DFT results

Ca2Zr3Ge4 [Pnma, no. 62] by r²SCAN → mass density 5.51 g cm⁻³, cohesive energy 4.87 eV per atom, density of states at the Fermi energy 0.579 per eV per atom
TlInO2 [R-3m, no. 166] by r²SCAN → net magnetic moment μ 0.00 μB per atom
ordered Ga0.25Al0.75N [P6_3mc, no. 186] by r2SCAN, over all directions → electron effective mass 0.28 m0
GdIn3Ga8F36 [P-3] by r²SCAN → enthalpy of formation -2.98 eV per atom
Si(HPO4)2 [P1, no. 1] by r2SCAN+rVV10 → cell volume per atom 10.6 Å³/atom
CsLuZn2Te4 [P-3m1], (01-12) surface by HSE06, as a correction to r2SCAN+rVV10 → HSE06 depth of the valence band maximum below the vacuum level 4.57 eV, E_vac − E_CBM (HSE06, most stable face) 2.81 eV
WNi5Cu3 [Pmmn] by r²SCAN → net magnetic moment μ 0.00 μB per atom
La2Pd6Si(031) slab [Immm, no. 71] by r²SCAN → WF 4.07 eV
CuInZrSe3 [Cmcm, no. 63] by r2SCAN+rVV10 → B_0 42 GPa
InSn2Se2Br [P2_1/m, no. 11] by r2SCAN+rVV10 → B_0 27 GPa
LuWO4 [P2/c, no. 13] by r2SCAN+U+rVV10 → B_0 184 GPa
Hf8ON2 [C2/m], (100) surface by r²SCAN → WF 3.47 eV
MgTi36Si17N18 [P-6m2, no. 187] by r²SCAN → mass density 4.64 g cm⁻³, cohesive energy 5.96 eV per atom, density of states at the Fermi energy 0.335 per eV per atom
ScInS2 [R-3m, no. 166] by r2SCAN+rVV10 → cell volume per atom 22.3 Å³/atom
V5NiRh2(111) slab [P-4m2, no. 115] by r²SCAN → specific surface energy 2.70 J m-2
Ba6Bi3O [Cmc2_1, no. 36] by r2SCAN+rVV10 (remark: the magnetic order is undecided) → max. atomic moment 0.04 μ_B, μ_0M_s 0.02 T, unsigned degree of spin polarisation at E_F 66 %
Sc7V9O24 [P1] by r2SCAN+U → shear modulus 84 GPa, Young's modulus 222 GPa
CsNbTeO6(211) slab [Imma, no. 74] by r²SCAN (remark: may be polar) → specific surface energy 1.03 J m-2
Mg2ZnTeO6 [Pna2_1, no. 33] by r2SCAN+rVV10 → cell volume per atom 10.9 Å³/atom
Ca11MoC24 [Pm, no. 6] by r²SCAN → calculated energy gap 0.00 eV
BaPt [Fm-3m, no. 225] by r²SCAN → net magnetic moment μ 0.00 μB per atom
RhPdBi2 [P-3m1, no. 164] by r2SCAN+rVV10 → mass density 12.10 g cm⁻³, formation energy with respect to competing phases 13 meV atom⁻¹, cohesive energy 4.08 eV per atom, density of states at the Fermi energy 0.56 per eV per atom
CdBeS2 [I-42d] by r2SCAN+rVV10 → B_0 79 GPa
Bi4AuTe3 [R-3m, no. 166] by r2SCAN+D4 → formation energy with respect to competing phases 19 meV atom⁻¹, density of states at the Fermi energy 0.29 per eV per atom